Rh (Fm-3m, No. 225), (111) cleavage with Ag replacing Rh atoms at the fracture plane, Ag coverage 4.0 atoms nm⁻² or 1 per 4 primitive 1×1 cells, no net cell charge, cleavage through a 2.19 Å interlayer gap by PBEsol on rescaled r²SCAN geometries (remark: the same calculation in r2SCAN missed its lab check; may be of another magnetic state) -> change in the relaxed work of separation per Ag atom (its segregation energy from the crystal to the new surface, negative if it embrittles) -1.03 eV, relative change in the relaxed work of separation (from the pure crystal's) -13.5 %